compound & theory & remark & result \\
\hline
GeO2 grown in a hydrogen ambient (10^0 bar, 950 °C, anion share 0.9) with Ga at a doping level of 10^15.1 cm⁻³ & r2SCAN & hydrogen from H2 or its compound with the anion, whichever gives it the lower chemical potential & E_F at 300 K 0.270 eV; acceptor binding energy 0.112 eV; log10 of the compensating charge concentration in cm⁻³ 13.18; dopant supersaturation -2.04 eV \\
GaN containing 10^16.4 Mg atoms/cm³, grown at 1000 °C and anion richness 1 (0 = anion-poor, 1 = anion-rich) & r2SCAN & - & E_F at 300 K 0.234 eV; acceptor binding energy 0.218 eV \\